MgNi2Si in Pnma, No. 62; r2SCAN; principal EFG component V_zz at the Mg site: 0.58 ×10²¹ V/m²; η_Q(Mg): 0.83; magnitude of e²qQ/h at the Mg site: 2.78 MHz; position of the highest-frequency peak in the magnesium NQR spectrum: 0.757 MHz; principal EFG component V_zz at the Ni site: -2.00 ×10²¹ V/m²; η_Q(Ni): 0.28
Mn2Pd3Cu2 in C2/m, No. 12; r2SCAN; total magnetic moment per atom: 0.00 Bohr magnetons per atom
Ga3Sn2 in R-3m, No. 166; r2SCAN; number of 4s electrons per gallium atom in filled states: 1.2; centroid of the occupied Ga 4s PDOS (E_F = 0): -5.95 eV; number of 4p electrons per gallium atom in filled states: 1.9; centroid of the occupied Ga 4p PDOS (E_F = 0): -3.82 eV; number of 5s electrons per tin atom in filled states: 1.5; centroid of the occupied Sn 5s PDOS (E_F = 0): -6.81 eV
Ca2RhPtP2 in Pmc21; r2SCAN; volume: 19.5 Å^3/atom